r2SCAN gives a (10-10)-oriented slab of RhHfAs (about 11 Å thick (on the ordered crystal's own axes), with Cr for the outermost Hf) a magnetization M of 0.4 μB per atom.
PBEsol gives Mn2Co4SiGe (P4/mmm) a formation energy referenced to the Fm-3m phases of MnCo2Si and MnCo2Ge of 1.048 meV/atom.
r2SCAN+D3(BJ) predicts that ordered In0.625Al0.375As (No. 6) has a theoretical largest eigenvalue gap in the neighborhood of the Fermi level of 0.836 eV and a theoretical gap between the highest occupied and lowest unoccupied levels of 0.836 eV.
r2SCAN predicts that MgCd2S3 (P3m1) has a cell length a of 4.118 Å and a lattice parameter c of 20.02 Å.
r2SCAN predicts that a neutral O vacancy (site 3 of 4) in Mg7ZnO8 (Pmmm) (32-atom cell) has a mean radial displacement of the defect's first coordination shell (positive outward) of -0.047 Å and a maximum atomic displacement in the host lattice of 0.286 Å.
PBEsol+DMFT predicts that gamma-Ti3O5 (C2/c) has a long-time d-shell moment in the paramagnet (maximum over sites) of 0.394 μ_B and a maximum instantaneous local moment of a d shell of 1.323 μ_B.
PET-OMAD-S (machine-learned potential) gives a neutral Cu-on-Ge antisite defect in TiCuGe (No. 186) (36-atom cell, from the pure elements) a ΔEf of 1.2 eV.
r2SCAN+SOC gives the (010) face of BiLuO4 (No. 13) (10.8 Å film) (remark: doubtful: it includes the strain energy of another functional's geometry) a specific surface energy of 1.3 J/m2.
vdW-DF-cx predicts that a neutral S-on-Se antisite defect in Bi4SeS2 (No. 166) (28-atom cell) has a density of electronic states g(E) within roughly 0.4 eV on either side of the Fermi level of 0.204 states/eV per atom.
WC predicts that a neutral K-on-Na antisite defect in Li2NaKS2 (No. 99) (24-atom cell, from the pure elements) (remark: doubtful: it includes the strain energy of another functional's geometry) has a ΔEf of -0.2 eV.
optPBE-vdW predicts that Sb substituting for Te in Cd3HgTe4 (I-42m) (1 in 16) (remark: doubtful: it includes the strain energy of another functional's geometry) has a ΔE_sub of 1.3 eV.
PET-OMat-S (machine-learned potential) gives Rh substituting for Si in NiSi2 (Fm-3m) (1 in 32) a ΔE_sub of -0.9 eV.
r2SCAN+D3(BJ) predicts that the (110) face of CuSc4Mg3 (No. 123) (6.9 Å film) (remark: doubtful: it includes the strain energy of another functional's geometry) has a specific surface energy of 1.4 J/m2.
PET-MAD-S 1.6 (machine-learned potential) gives a neutral H interstitial defect in ZrHf6N7 (No. 12) (42-atom cell, from the pure elements) a ΔEf of 1.2 eV.
PBEsol gives Ta substituting for Nb in NbLaNaKO5 (No. 129) (1 in 4) a ΔE_sub of -0.5 eV.
SevenNet-0 (machine-learned potential) predicts that TaW3Mo2N6 (P3m1) has an elastic stiffness coefficient c44 of 9.02 GPa and an isotropic Poisson ratio (VRH) of 0.435.
PBEsol predicts that the (11-20) face of Cd3MgS2Se2 (No. 160) (6.3 Å film) has an ionization potential (IP) of 5.8 eV.
LAK gives Cu2Ag4Fr2Te3S (No. 8) (remark: doubtful: it includes the strain energy of another functional's geometry) an enthalpy of formation of -0.5 eV per atom.
PET-OMAD-S (machine-learned potential) predicts that Ga6N3PAs2 (No. 157) has a modulus of rigidity (Hill average) of 42.74 GPa, an isotropic Young's modulus in the Voigt–Reuss–Hill (VRH) scheme of 112.0 GPa, an elastic stiffness coefficient c11 of 147.9 GPa, an elastic stiffness coefficient c12 of 73.23 GPa, an elastic stiffness coefficient c13 of 57.11 GPa and an elastic stiffness coefficient c33 of 220.9 GPa.
r2SCAN gives the (100) face of CoCu2Sr2O2S2 (No. 139) (7.6 Å film) a specific surface energy of 0.8 J/m2.
rSCAN predicts that the neutral Ru self-interstitial in RuCaB (No. 129) (24-atom cell) has a density of electronic states g(E) within roughly 0.4 eV on either side of the Fermi level of 0.565 states/eV per atom.
HSE06+D3(BJ) predicts that the neutral I self-interstitial in RuI3 (ruthenium(III) iodide) (No. 193) (24-atom cell) (remark: doubtful: the cells may differ in a second way, such as a distortion that only some of them made, so their differences needn't come from the stated change) has a density of electronic states g(E) within roughly 0.4 eV on either side of the Fermi level of 0.229 states/eV per atom.
HSE06 gives the (100) face of ordered ZnS0.25Te0.75 (No. 121) (8.8 Å film) a theoretical Eg (direct) of 1.502 eV.
r2SCAN gives a neutral P vacancy defect (next to 2 Mo, 1 Nb and 3 Ta) in MoNbTaP3 (No. 8) (36-atom cell) a mean radial displacement of the defect's first coordination shell (positive outward) of 0.011 Å and a maximum atomic displacement in the host lattice of 0.080 Å.
r2SCAN predicts that ScInZnN (Cmcm) has an enthalpy of formation of -0.7 eV per atom.
PBEsol+SOC predicts that the (100) face of CoFeSrSi2 (No. 119) (5.9 Å film) has a magnetization M of 0.3 μB per atom.
r2SCAN+SOC gives Sc substituting for Ca (12-fold site) in Pd9Ca3B2Ge (No. 147) (1 in 9) a density of electronic states g(E) within roughly 0.4 eV on either side of the Fermi level of 0.324 states/eV per atom.
PBEsol predicts that AuTi6As2 (No. 189) has an elastic stiffness coefficient c33 of 200.3 GPa, an elastic stiffness coefficient c44 of 87.02 GPa, an isotropic Poisson ratio (VRH) of 0.286, a longitudinal acoustic velocity (polycrystalline average) of 5.840 km s⁻¹, an aggregate shear-wave velocity VS of 3.196 km s⁻¹ and a Debye temperature derived from elastic moduli of 419.9 K.
HSE06 gives CrNiP (Pnma) (remark: not the ground state; doubtful: it includes the strain energy of another functional's geometry) an enthalpy of formation of -0.6 eV per atom.
PET-OMat-S (machine-learned potential) predicts that the (11-20) surface of In4P3Sb (R3m) (4.3 Å film) has a specific surface energy of 0.4 J/m2.
HISS gives the (101) surface of Mg4ZnIn5 (P4/mmm) (6.3 Å film) a theoretical band gap Eg of 0.0 eV.
HSE06 predicts that S substituting for Se (site 7 of 7) in Zn4Mg3Se7 (No. 160) (1 in 21) has a cell length a of 4.092 Å, a lattice parameter c of 70.42 Å, a ⟨d⟩ from the doped site to its 4 NNs of 2.452 Å and a ΔV_atom/V_atom of -0.718 %.